Al2 Cu1 Se4 in I-42m, no. 121, (101) slab, 4.8 Å film / r²SCAN / WF: 6.1 eV
Ca1 Co1 P2 Rh1 in I-4m2, no. 119, neutral cobalt on the rhodium site (Co_Rh), 25-atom cell, from the pure elements / WC (remark: doubtful: it includes the strain energy of another functional's geometry) / E_form: 0.1 eV
Ir1 La1 Pt1 Si2 in P4/nmm, no. 129, (100) slab, 8.4 Å film / mBEEF / average DOS within approximately ±0.2 eV of the Fermi level: 0.576 states/eV per atom
As2 B5 P1 Sb2 in Imm2, no. 44 / HSEsol+SOC / computed maximum bandgap in the neighbourhood of the Fermi energy: 0.866 eV / computed ε(lowest unoccupied) − ε(highest occupied): 0.866 eV